DFT results

## AlN (0001) contacted by Ni
DFT (r2SCAN) results
interfacial energy γ: 2.65 J m⁻²

## amorphous SiO2/largely crystalline HfO2 with an oxide layer of 75% W and 25% Ge
r2SCAN with HSE06's opening results
remark: a learned potential made the glass
computed slab bandgap: 3.723 eV

## I4/mmm Sm2O2Te(102) on Pm-3m SrTiO3(100)
r2SCAN+rVV10 with HSE06 band edges results
remark: 4f levels left out
VBM of Sm2O2Te relative to SrTiO3: 2.49 eV
CBM of Sm2O2Te relative to SrTiO3: 1.18 eV

## interstitial fluorine segregated at the TiGe2(010)/Ge(001) interface, 2D concentration of 1.24×10¹⁴ atoms per cm²
hybrid DFT (HSE06) results
remark: another sort of site lies lower; an idealized interface; the same calculation in r2SCAN failed its lab check
ΔΦ_Bn (doped − undoped): 0.03 eV

## 4H-SiC (000-1) contacted by BeCu
r2SCAN with HSE06 band edges results
remark: this method failed its lab check
electron barrier height: 1.95 eV
hole barrier height: 1.18 eV

## trigonal SiO2 (10-10) grown on fcc Rh (111)
r2SCAN+rVV10 results
remark: an idealized interface; this method failed its lab check
relaxed-ion A/C of the interface: -1.8 m²/F
excess equivalent oxide thickness Δt_eq with ions relaxed in the field: -0.6 Å

## 1L GaTe on a Sb (0001) electrode
r2SCAN+rVV10 with HSE06 band edges results
remark: this method failed a lab check: a barrier's change between two contacts, against spectra
electron barrier height: 0.442 eV
hole barrier height: 1.68 eV

## tetragonal V3B2 (100) grown on cubic KBr (100)
r2SCAN+rVV10 results
remark: this method failed a lab check: work of separation
W_sep: 0.87 J m⁻²

## ferroelectric orthorhombic HfO2 (100) covered by hexagonal Na3P (10-11)
r2SCAN+rVV10 with HSE06 band edges results
VBM of Na3P relative to HfO2: 3.99 eV
CBM of Na3P relative to HfO2: -0.89 eV

## AlN (000-1) contacted by Zr3In
DFT (r2SCAN) results
interfacial energy γ: 1.09 J m⁻²

## crystalline Ta3Ni on amorphous Al2O3 with 4.5 O/nm² between them
DFT (r2SCAN) results
remark: a learned potential made the glass; this method failed its lab check
effective gate work function φ_m,eff: 4.098 eV

## crystalline BeNi on amorphous HfO2 with 4.5 O/nm² between them
r2SCAN with HSE06 band edges results
remark: a learned potential made the glass; doubtful
hole barrier height: 3.583 eV

## 1L MoS2 on an As (01-12) electrode
r2SCAN+rVV10 results
work of adhesion W_adh for rigid separation: 0.389 J m⁻²
interlayer distance: 3.219 Å
work function Φ of the contact: 4.591 eV
vacuum level with the sheet relative to that without it: 0.023 eV

## CdS (000-1) contacted by ZrGe2
r2SCAN with HSE06 band edges results
remark: this method failed a lab check: a barrier's change between two contacts on one III–V crystal; this method failed a lab check: a barrier's change between two nitrides or other such compounds on Si or Ge
electron barrier height: 0.34 eV
hole barrier height: 1.82 eV

## anti-Ruddlesden-Popper Ca4P2O (110) grown on orthorhombic AlInN2 (100) [wurtzite (11-20)]
r2SCAN+rVV10 results
W_sep: 1.63 J m⁻²
closest atomic contact across the interface: 2.17 Å
potential step due to the interface dipole: -2.34 eV

## film of crystalline Hf3ZrN4 on a-HfSiO4, with 4.5 interfacial O atoms per nm²
DFT (r2SCAN) results
remark: a learned potential made the glass
electrode work function (WF) after interface cleavage: 4.754 eV